Calculated properties

a-InGaZnO₄ (cooling rate 3 K/ps), Zn atom (neighbours O at 1.95, 1.97 and 2.03 Å; H at 1.61 Å; nearest metal Zn at 2.80 Å; 1.61 Å from the defect) at interstitial H (charge -1; as H on metal; nearest metals Zn at 1.6 Å, Zn at 1.9 Å, In at 2.5 Å, Zn at 2.7 Å and In at 2.8 Å)
functional: DFT (r2SCAN)
remark: such values missed their lab check; a learned potential made the glass; usually not the lowest form at this charge; includes a lasting rearrangement of the glass
⁶⁷Zn quadrupole coupling C_Q (eQV_zz/h): -5.9 MHz
η_Q: 0.55